First-principles data

compound, space group, case, functional, remark, result
NiAu2, -, "(001) film, about 13 Å thick", HSE06, -, net spin moment 0.3 μB per atom
Fe, Fm-3m, "(111) surface, 11.8 Å film", LDA, doubtful, net spin moment 0.0 μB per atom
Ga2S2Se, I41md, "Sn substituting for Ga, 1 in 12", SevenNet-0 (machine-learned potential), -, substitutional energy 0.9 eV
Zr3Co2Zn, "P4/mmm, no. 123", "neutral Co-on-Zr antisite defect (next to 8 Co and 6 Zr), 24-atom host supercell, chemical potentials taken from the elemental phases", r2SCAN, "doubtful: the cells may be in different spin or electronic states, so their differences needn't come from the stated change", E_f -1.4 eV
In6Ga2Bi, "C2/m, no. 12", "(010) facet, film thickness 4.7 Å", LDA, doubtful: it includes the strain energy of another functional's geometry, surface energy γ 0.5 J m⁻²
HfZr2, "P6/mmm, no. 191", "(10-10) facet, film thickness 8.6 Å", r2SCAN+SOC, -, electron work function 3.2 eV
Ir2CuZn, "P4mm, no. 99", "neutral Cu vacancy defect, 32 atoms/cell", r2SCAN, -, average displacement of first-nearest-neighbor atoms away from the defect site -0.014 Å; largest host-atom relaxation distance 0.046 Å
RuRhCo, "I4mm, no. 107", "neutral Rh vacancy defect, 27-atom host supercell, chemical potentials taken from the elemental phases", r2SCAN, -, E_f 2.2 eV
Zr2Ti4NbN7, "R-3m, no. 166", "O replacing N (site 2 of 4), 14.3% O doping", vdW-DF-cx, -, density of states N(E) averaged over approximately E_F ± 0.4 eV 0.443 states/eV per atom
BaPtTe, P63/mmc, "neutral O interstitial, 24-atom cell", r2SCAN, doubtful, total magnetic moment per cell 0.221 μB; maximum local spin moment 0.032 μB
Ti3In2, -, "thin film exposing the (10-11) face, ~8 Å thick ({411} of the parent cubic lattice)", r2SCAN, -, net spin moment 0.6 μB per atom
Sr3CaFe4O12, Amm2, "neutral O vacancy (site 5 of 5), 40-atom cell", HSE06, -, density of states N(E) averaged over approximately E_F ± 0.4 eV 0.059 states/eV per atom; near-E_F spin polarization 99.87 %; total magnetic moment per cell 34 μB; maximum local spin moment 3.756 μB
Cr4N, "Fdd2, no. 43", "(110) facet, film thickness 9.4 Å", PBEsol, -, density of states N(E) averaged over approximately E_F ± 0.2 eV 0.979 states/eV per atom
Cu7Ge, "Fm-3m, no. 225", -, BLYP, doubtful, density of states N(E) averaged over approximately E_F ± 0.4 eV 0.302 states/eV per atom
RuPd2O6, "P-31m, no. 162", -, HLE17, -, theoretical E_gap 0.0 eV
MgLaPd2Ge2, P-3m1, "(10-10) surface, 3.7 Å film", PBEsol, -, surface energy γ 1.5 J m⁻²
NaSrLaBr6, P3, "neutral Br vacancy (next to 8 Br, 1 La, 1 Na and 2 Sr), 27-atom cell", r2SCAN, -, average displacement of first-nearest-neighbor atoms away from the defect site -0.020 Å; largest host-atom relaxation distance 0.301 Å
Ga6Al2NP7, "R3m, no. 160", -, r2SCAN+D4, -, theoretical HOMO-LUMO energy gap ΔE_HL 0.122 eV
BaSrPt4GeSb3, "I2_12_12_1, no. 24", -, r2SCAN, -, formation energy -0.9 eV/atom
Ta3ReS6Se2, "Cm, no. 8", -, r2SCAN+D3(BJ), -, lattice parameter a 6.581 Å; b-axis length 25.00 Å; c 3.294 Å
TiPt5, "Cmmm, no. 65", "(100) facet, film thickness 5.8 Å", AM05, -, density of states N(E) averaged over approximately E_F ± 0.2 eV 0.727 states/eV per atom
LuScS2Br2, "Pmm2, no. 25", -, rVV10, -, mean atomic volume 27 Å^3/atom
AgAl3, Pmmn, "(010) surface, 6.0 Å film", r2SCAN, doubtful, density of states N(E) averaged over approximately E_F ± 0.2 eV 0.453 states/eV per atom
BiGaSe3, "P2_1/m, no. 11", "(010) facet, film thickness 7.8 Å", HSE06, "doubtful: the cells may differ in a second way, such as a distortion that only some of them made, so their differences needn't come from the stated change", theoretical E_gap 2.1 eV